Calculated properties

Task: estimate the r2SCAN ΔSCF result for a vacant O site paired with a Lu substitutional on Hf in baddeleyite-type HfO2 (charge -1, on the O site with 4 Hf at 2.14 to 2.25 Å, atom: Lu with 6 O at 2.14 to 2.29 Å, part of the defect) (remark: such values missed their lab check, which had only other elements).
Answer: Lu 4d BE shift referenced to the lutetium-on-hafnium defect with charge -1 -0.16 eV, initial-state contribution to the Lu 4d core-level shift relative to substitutional Lu on the Hf site in charge state -1 0.10 eV and final-state contribution to the Lu 4d core-level shift relative to Lu on the Hf site in charge state -1 -0.26 eV